Calculated properties

the gas-phase dissociation Mo(vtms)(CO)4 → Mo(CO)4 + SiMe3(vinyl), vtms: vinyltrimethylsilane by ωB97M-V//ωB97X-D3(BJ) (remark: not checked against measurements; a structure keeps a stray imaginary mode) => bond dissociation energy D_0 1.56 eV
the gas-phase dissociation As(NH2)(NHtBu)2 → As(NHtBu)2 + NH2 by ωB97M-V//ωB97X-D3(BJ) (remark: not checked against measurements) => bond dissociation energy D_0 2.97 eV
gas-phase dissociation W(C2Me2)(CO)5 → W(CO)5 + MeC≡CMe, C2Me2: 2-butyne by r2SCAN-D4//ωB97X-D3(BJ) (remark: not checked against measurements) => bond dissociation energy D_0 1.36 eV
the gas-phase dissociation Ag(dmae) → Ag + dmae, dmae: 2-dimethylaminoethoxo by CCSD(T)//ωB97X-D3(BJ) (remark: not checked against measurements) => bond dissociation energy D_0 2.35 eV
gas-phase dissociation FeCpEt(CO)2 → FeCp(CO)2 + C2H5 by B2GP-PLYP-D3(BJ)//ωB97X-D3(BJ) (remark: not checked against measurements; spin-contaminated) => bond dissociation energy D_0 2.02 eV
gas-phase dissociation Rh(iPr-amd)(C2H4) → Rh(C2H4) + iPr-amd, iPr-amd: N,N'-diisopropylacetamidinato by ωB97M-V//ωB97X-D3(BJ) (remark: not checked against measurements) => bond dissociation energy D_0 3.13 eV
gas-phase dissociation PMe2(SiMe3) → PMe(SiMe3) + CH3 by r2SCAN-D4//ωB97X-D3(BJ) (remark: not checked against measurements) => bond dissociation energy D_0 2.76 eV
gas-phase dissociation LaH(OEt)2 → LaH(OEt) + OEt by r2SCAN-D4//ωB97X-D3(BJ) (remark: not checked against measurements; a structure keeps a stray imaginary mode) => bond dissociation energy D_0 4.51 eV
gas-phase dissociation SeCl(NHtBu) → SeCl + NHtBu by PBE0-D3(BJ)//ωB97X-D3(BJ) (remark: not checked against measurements) => bond dissociation energy D_0 2.52 eV
gas-phase dissociation Zr(NCO)(NMe2)3 → Zr(NCO)(NMe2)2 + NMe2 by ωB97M-V//ωB97X-D3(BJ) (remark: not checked against measurements) => bond dissociation energy D_0 3.86 eV
the gas-phase dissociation TeMe(OtBu) → Te(OtBu) + CH3 by B2GP-PLYP-D3(BJ)//ωB97X-D3(BJ) (remark: not checked against measurements) => bond dissociation energy D_0 2.16 eV
the gas-phase dissociation RuH(hfac)(CO)2 → RuH(hfac)(CO) + CO, hfac: hexafluoroacetylacetonato by r2SCAN-D4//ωB97X-D3(BJ) (remark: not checked against measurements) => bond dissociation energy D_0 2.61 eV
the gas-phase dissociation SeMe(tBu) → SeMe + tBu by B2GP-PLYP-D3(BJ)//ωB97X-D3(BJ) (remark: not checked against measurements) => bond dissociation energy D_0 2.44 eV
gas-phase dissociation MnCp(CO)(PF3) → MnCp(CO) + PF3 by PBE0-D3(BJ)//ωB97X-D3(BJ) (remark: not checked against measurements; a ground state's spin is unsure) => bond dissociation energy D_0 0.87 eV
the gas-phase dissociation Ta(CH2SiMe3)Cl4 → Ta(CH2SiMe3)Cl3 + Cl by r2SCAN-D4//ωB97X-D3(BJ) (remark: not checked against measurements) => bond dissociation energy D_0 4.04 eV
the gas-phase dissociation Si(tBu)F3 → SiF3 + tBu by CCSD(T)//ωB97X-D3(BJ) (remark: not checked against measurements) => bond dissociation energy D_0 3.98 eV